{"formula": "Ti2CoNiSi2", "sg": "Pmn2_1", "case": "neutral antisite nickel on the titanium sublattice (Ni_Ti) (site 2 of 2), relative to the pure elements, supercell of 24 atoms", "xc": "DFT (r2SCAN)", "remark": "doubtful: it includes the strain energy of another functional's geometry", "formation energy [eV]": 2.05}
{"formula": "Si2Ge5C", "sg": "P3m1", "case": "neutral C-on-Si antisite (next to 4 Ge), 32-atom cell, from the pure elements", "xc": "DFT-PBEsol", "formation energy [eV]": 1.78}
{"formula": "ScGa3O6", "sg": "Cm", "case": "neutral O vacancy (next to 3 Ga), 30-atom cell, from the pure elements", "xc": "DFT (r2SCAN)", "remark": "doubtful: it includes the strain energy of another functional's geometry", "formation energy [eV]": 4.52}
{"formula": "Mg4CdCuO6", "sg": "P2/m", "case": "neutral missing oxygen atom (v_O) (site 3 of 4), relative to the pure elements, supercell of 24 atoms", "xc": "SevenNet-0 (machine-learned potential)", "formation energy [eV]": 5.25}
{"formula": "InGa3Se4", "sg": "P3m1", "case": "neutral In vacancy, 32-atom cell, from the pure elements", "xc": "PBE+D3", "remark": "doubtful: it includes the strain energy of another functional's geometry", "formation energy [eV]": 2.91}
{"formula": "Ni2Zn3Si", "sg": "Fd-3m", "case": "neutral missing nickel atom (v_Ni), relative to the pure elements, supercell of 24 atoms", "xc": "DFT-PBEsol", "remark": "doubtful: it includes the strain energy of another functional's geometry", "formation energy [eV]": 2.08}
{"formula": "CaCN2", "sg": "R-3m", "case": "neutral Cu interstitial, 52-atom cell, from the pure elements", "xc": "DFT (r2SCAN)", "formation energy [eV]": 3.89}
{"formula": "ordered Hf0.75Zr0.25Se2", "sg": "P-3m1", "case": "neutral missing hafnium atom (v_Hf) (site 2 of 2), relative to the pure elements, supercell of 36 atoms", "xc": "DFT-PBE", "remark": "doubtful: it includes the strain energy of another functional's geometry", "formation energy [eV]": 7.22}
{"formula": "BaB2S4", "sg": "Cc", "case": "neutral interstitial boron (B_i), relative to the pure elements, supercell of 28 atoms", "xc": "rSCAN", "remark": "doubtful: it includes the strain energy of another functional's geometry", "formation energy [eV]": 2.76}
{"formula": "paratellurite (TeO2)", "case": "neutral missing oxygen atom (v_O), O-rich limit, 24-atom supercell", "xc": "SevenNet-0+D3(BJ) (machine-learned potential)", "formation energy [eV]": 2.86}
{"formula": "TiNbAlC", "sg": "P-3m1", "case": "neutral missing aluminum atom (v_Al), relative to the pure elements, supercell of 32 atoms", "xc": "DFT-PBE", "formation energy [eV]": 3.12}
{"formula": "Cd5HgS6", "sg": "P3m1", "case": "neutral missing cadmium atom (v_Cd) (site 4 of 5), relative to the pure elements, supercell of 36 atoms", "xc": "PET-OMat-S (machine-learned potential)", "formation energy [eV]": 3.59}
{"formula": "wurtzite ZnS", "case": "neutral interstitial oxygen (O_i), Zn-rich limit, 36-atom supercell", "xc": "r2SCAN+rVV10", "remark": "doubtful: it includes the strain energy of another functional's geometry", "formation energy [eV]": 0.24}
{"formula": "ZrTiNbN3", "sg": "Imm2", "case": "neutral antisite zirconium on the niobium sublattice (Zr_Nb), relative to the pure elements, supercell of 30 atoms", "xc": "DFT-PBEsol", "formation energy [eV]": -1.32}
{"formula": "IrCoCu2Al4", "sg": "Cmm2", "case": "neutral Al-on-Co antisite, 32-atom cell, from the pure elements", "xc": "DFT-PBE", "formation energy [eV]": 2.99}
{"formula": "Pt3PdSi4", "sg": "Pm", "case": "neutral missing platinum atom (v_Pt) (site 1 of 3), relative to the pure elements, supercell of 32 atoms", "xc": "DFT-PBEsol", "formation energy [eV]": 1.81}
{"formula": "W2MoN3", "sg": "P-6m2", "case": "neutral missing tungsten atom (v_W), +2% biaxial (0001) strain, 24-atom supercell, elemental reference states", "xc": "r2SCAN+SOC", "remark": "doubtful: it includes the strain energy of another functional's geometry", "formation energy [eV]": -2.02}
{"formula": "hP12-WB2", "case": "neutral missing tungsten atom (v_W), B-rich limit, 48-atom supercell", "xc": "DFT-PBEsol", "formation energy [eV]": 1.30}
{"formula": "WMoS2Te2", "sg": "P3m1", "case": "neutral antisite molybdenum on the tungsten sublattice (Mo_W) (next to 6 Te), relative to the pure elements, supercell of 36 atoms", "xc": "rev-vdW-DF2", "formation energy [eV]": -0.62}
{"formula": "Ga5AlAs6", "sg": "C222", "case": "neutral As vacancy (next to 1 Al and 3 Ga), 24-atom cell, from the pure elements", "xc": "DFT-PBE", "formation energy [eV]": 3.14}
{"formula": "HfZr2TaS8", "case": "neutral missing sulfur atom (v_S) (site 2 of 4) in a sheet, relative to the pure elements, supercell of 24 atoms", "xc": "PET-MAD-S 1.6 (machine-learned potential)", "formation energy [eV]": 3.34}
{"formula": "PtNi3Al4", "sg": "P4/mmm", "case": "neutral missing aluminum atom (v_Al) (13-fold site), relative to the pure elements, supercell of 32 atoms", "xc": "DFT-PBEsol", "formation energy [eV]": 2.00}
{"formula": "cotunnite-type CaH2", "case": "neutral missing hydrogen atom (v_H) (4-fold site), Ca-rich limit, 24-atom supercell", "xc": "DFT-PBEsol", "remark": "doubtful", "formation energy [eV]": 0.44}
{"formula": "ordered In0.5Al0.5P", "sg": "R3m", "case": "neutral missing aluminum atom (v_Al) (site 3 of 4), relative to the pure elements, supercell of 48 atoms", "xc": "MACE-MPA-0 (machine-learned potential)", "formation energy [eV]": 3.86}
{"formula": "Co3PdSi4", "sg": "R3", "case": "neutral Co-on-Pd antisite, 32-atom cell, from the pure elements", "xc": "DFT-PBEsol", "formation energy [eV]": -1.01}
{"formula": "Na2MnCoAs2", "sg": "P-4m2", "case": "neutral interstitial sodium (Na_i), relative to the pure elements, supercell of 24 atoms", "xc": "DFT-PBE", "remark": "doubtful", "formation energy [eV]": 1.58}
{"formula": "Zr2AlN MAX phase", "case": "neutral antisite aluminum on the nitrogen sublattice (Al_N), relative to the pure elements, supercell of 32 atoms", "xc": "DFT-PBEsol", "formation energy [eV]": 7.58}
{"formula": "Al5InN6", "sg": "P2/m", "case": "neutral N vacancy (site 3 of 4), 24-atom cell, from the pure elements", "xc": "LAK", "remark": "doubtful: it includes the strain energy of another functional's geometry", "formation energy [eV]": 4.66}
{"formula": "ZrNb2", "sg": "Fd-3m", "case": "neutral antisite zirconium on the niobium sublattice (Zr_Nb), Zr-rich limit, 24-atom supercell", "xc": "DFT-PBEsol", "formation energy [eV]": 0.54}
{"formula": "WMoSi4", "sg": "P2", "case": "neutral Mo vacancy (site 2 of 2), 36-atom cell, from the pure elements", "xc": "PET-MAD-S 1.6 (machine-learned potential)", "formation energy [eV]": 2.72}
{"formula": "La2O3", "sg": "C2/m", "case": "neutral interstitial lanthanum (La_i), -2.4% biaxial (10-10) strain, 30-atom supercell, O-rich conditions", "xc": "DFT (LDA)", "formation energy [eV]": 14.07}
{"formula": "GaB2As3", "sg": "Cm", "case": "neutral As-on-Ga antisite, 30-atom cell, from the pure elements", "xc": "PET-MAD-S 1.6 (machine-learned potential)", "formation energy [eV]": 2.13}